DFT results

PBEsol run on rock-salt GeC (Fm-3m), -1.5% biaxial strain in the (001) plane (remark: without LO-TO splitting) finished: highest zone-center phonon = 294 cm⁻¹